First-principles data

compound	symmetry	theory	result
Al4ZnIr5	P4/mmm, no. 123	r2SCAN meta-GGA	absorptive part ε2 of the interband dielectric function averaged from 800 to 2500 nm 21
Cd2VCl6	R-3	r²SCAN+U+rVV10	average volume per atom 24 Å^3/atom
Rb2Ag2BaCl6	C2/m	HSE06 hybrid DFT	calculated lowest direct bandgap 4.50 eV; calculated Eg (with SOC) 4.38 eV
InZn2AsO6	C2/c, no. 15	r2SCAN meta-GGA	effective mass of electrons in the [101] direction 0.26 m_0; effective mass of electrons in the plane perpendicular to that direction 0.24 m_0
Ga7AuY2	P4mm, no. 99	r2SCAN meta-GGA	Ga 4p electron count per atom (filled states) 2.2; centroid of the occupied Ga 4p PDOS (EF = 0) -4.26 eV
SnAg2AsTe4	P2/m, no. 10	r²SCAN+rVV10	Fermi-level DOS projected onto Ag 4d orbitals (per eV per Ag atom) 0.036; Fermi-level DOS projected onto Sn 5s orbitals (per eV per Sn atom) 0.21; Fermi-level DOS projected onto Sn 5p orbitals (per eV per Sn atom) 0.060; Fermi-level DOS projected onto As 4s orbitals (per eV per As atom) 0.023; Fermi-level DOS projected onto As 4p orbitals (per eV per As atom) 0.20; Fermi-level DOS projected onto Te 5s orbitals (per eV per Te atom) 0.012
ScPd2Ga2Sn	P-3m1	r2SCAN meta-GGA	modulus of elasticity in shear 11.7 GPa; Young's modulus (Y) 33.8 GPa; negative ratio of transverse to axial strain 0.44; ρ 8.17 g cm⁻³; bulk modulus 93.6 GPa; universal anisotropy index A^U 30
BiIn5Ca2	Pbam, no. 55	r2SCAN meta-GGA	average net Bader charge per Ca atom 1.32 e; average net Bader charge per In atom -0.35 e; average net Bader charge per Bi atom -0.87 e